Simulation summary

Compound & Space group & Theory & Remark & Result \\
\hline
HfThCl8 & I-4m2 & r²SCAN+SOC & - & direction-averaged hole mass m$_h$ (harmonic mean) 1.080 m0 \\
Na$_2$ScSbS$_4$ & P2/m & MS0 & doubtful & direction-averaged hole mass m$_h$ (harmonic mean) 0.456 m0 \\
InSi$_2$HS & P3m1 & rev-vdW-DF2 & doubtful: two programs disagree under rev-vdW-DF2 & direction-averaged hole mass m$_h$ (harmonic mean) 0.431 m0 \\
Na2HgSiSSe3 & Cm & mBJ & - & direction-averaged hole mass m$_h$ (harmonic mean) 1.137 m0 \\
ScCu$_2$GaO$_4$ & P$\bar{3}$m1 & GGA-PBEsol & doubtful & direction-averaged hole mass m$_h$ (harmonic mean) 1.021 m0 \\
YIn6GaN8 & P3m1 & r²SCAN & - & direction-averaged hole mass m$_h$ (harmonic mean) 0.320 m0 \\
InSbTeO6 & P312 & DFT-LDA & - & direction-averaged hole mass m$_h$ (harmonic mean) 0.768 m0 \\
NaIrS$_2$ & P6$_3$/mmc & r²SCAN & - & direction-averaged hole mass m$_h$ (harmonic mean) 1.057 m0 \\
rhombohedral KZn2BS3Cl2 & R32 & GGA-PBEsol & doubtful & direction-averaged hole mass m$_h$ (harmonic mean) 1.018 m0 \\
ordered MoSSe$_{0.5}$Te$_{0.5}$ & Cm & r²SCAN+D3(BJ) & - & direction-averaged hole mass m$_h$ (harmonic mean) 0.889 m0 \\
ordered Sn$_{0.5}$Ge$_{0.5}$Se$_{0.25}$S$_{0.5}$Te$_{0.25}$ & Pm & r²SCAN+rVV10 & - & direction-averaged hole mass m$_h$ (harmonic mean) 0.642 m0; maximum phonon frequency at Γ (simulation cell) 294.2 cm⁻¹; excess enthalpy over a mechanical mixture of Pm Sn$_2$Ge$_2$Se$_3$Te and Pm Sn$_2$Ge$_2$S$_3$Te 0.555 meV per atom \\
RbMg$_4$Sb$_3$ & R$\bar{3}$m & r²SCAN+D4 & - & direction-averaged hole mass m$_h$ (harmonic mean) 0.311 m0 \\